Calculated properties

crystal; method; remark; single-path hopping rate in the second most favorable direction at 25 °C [s⁻¹]; single-path hopping rate in the second most favorable direction at 100 °C [s⁻¹]; single-path hopping rate in the second most favorable direction at 250 °C [s⁻¹]; single-path hopping rate in the second most favorable direction at 400 °C [s⁻¹]
lone Ti ad-atom directly on GaN(10-10), with no layer in between; transition-state theory on HSE06//r2SCAN+rVV10 with r2SCAN+rVV10's prefactor; "the same calculation in r2SCAN+rVV10 missed its lab check on barriers; the adatom is metastable, as it's lower once it enters or rearranges the surface; assumes that the spin changes freely along the path"; 1.1e-30; 5.7e-22; 4.9e-12; 1.6e-06
a single Ir adatom on Cu(110) under 1.5% of biaxial compression; transition-state theory on RPBE with r2SCAN+rVV10's prefactor; "not checked against measurements; the adatom is metastable, as it's lower once it enters or rearranges the surface"; 1.2e-25; 4.3e-18; 1.7e-09; 9.8e-05
lone Pt ad-atom directly on AlN(10-10), with no layer in between; transition-state theory on r2SCAN+rVV10; "this method missed its lab check on barriers; the program warned about an electronic state"; 1.1e-15; 3.6e-10; 0.00069; 2.1